Simulation summary

CsLiTeBrCl<sub>5</sub> (space group P1) by r2SCAN -> formation energy -1.4 eV/atom
MgTe (space group R3m), +1% biaxial strain in the (0001) plane, other dimensions held by r2SCAN -> energy relative to the unstrained cell 1.809 meV/atom, mean in-plane stress, positive in tension 0.839 GPa
CuAgIn2Se4 (space group I-4) by SOGGA -> highest zone-centre vibration of the computed cell 212.3 cm⁻¹
vacancy-ordered double perovskite Rb<sub>2</sub>SeBr<sub>6</sub> by HSE06 -> formation energy -1.0 eV/atom
SrIrNiP2 (space group I-4m2) by OFR2 -> density of states within about 0.2 eV of the Fermi level 0.787 states/eV per atom
ordered In<sub>0.25</sub>Al<sub>0.75</sub>Se (space group P6<sub>3</sub>mc) by PET-MAD-S 1.6+D3(BJ) (machine-learned potential) -> elastic constant C44 8.33 GPa, Poisson's ratio (Hill average) 0.259
Al<sub>3</sub>Ru<sub>2</sub> (space group P-3m1), on the lattice of Al3Ni2 by r2SCAN -> lowest optical phonon at the zone centre (negative if imaginary) 178.7 cm⁻¹
Ta<sub>8</sub>AlGaGe<sub>2</sub> (space group P422), +1.2% biaxial strain in the (001) plane by HISS+SOC -> density of states within about 0.4 eV of the Fermi level 0.387 states/eV per atom, mean in-plane stress, positive in tension 5.212 GPa